{"formula": "Cu (fcc) sigma-3 (111)[1-10] symmetric tilt grain boundary containing Ir", "case": "one solute atom per 0.66 nm²", "xc": "DFT (PBEsol)", "remark": "only its sign in r2SCAN was checked against measurements", "Rice-Wang strengthening energy per solute atom (positive = strengthening, negative = embrittling), solute in its most stable site on either fracture surface [eV]": 0.12}